r²SCAN predicts that cubic CaPd3S4 in Pm-3n, cubic (remark: metallic, and in good metals electrons carry most of the heat) has a B/G of 3.09, a speed of sound (longitudinal) of 5.27 km s⁻¹, a shear wave velocity of 2.51 km s⁻¹, a v_m of 2.82 km s⁻¹, a Debye temperature T_D of 317 K and a minimum lattice contribution to the thermal conductivity of 0.82 W/m-K. r²SCAN gives CaZr4N6 in Cmcm a m_h* along a of 0.70 m0, an effective mass of holes in the b direction of 1.8 m0 and a c-axis hole mass m_h,c of 2.5 m0.